First-principles data

Compound & System & Functional & Segregation energy (from the interior of In0.5Ga0.5As) [eV] & Segregation energy (from the interior of In0.5Al0.5As) [eV] \\
\hline
substitutional Se on the As site at the In$_{0.5}$Al$_{0.5}$As/In$_{0.5}$Ga$_{0.5}$As(001) interface & areal density 0.72 × 10¹⁴ cm⁻² & DFT (r2SCAN) & 0.07 & -0.13 \\